O vacancy with extra NH, near the a-La2O3/a-SiO2 interface, at a depth of 0.5 Å in amorphous La2O3 from interface 1 by HISS (remark: one site in one model; the passivant doesn't stay bonded at the defect; includes a wider rearrangement of the stack; involves a charge at which the stack's own anions bond to each other; an unsure charge correction; its depth differs with its charge; the same calculation in HSE06 missed its lab check) → thermodynamic charge-state transition energy (+5/+3) measured from the valence band top of amorphous La2O3 1.96 eV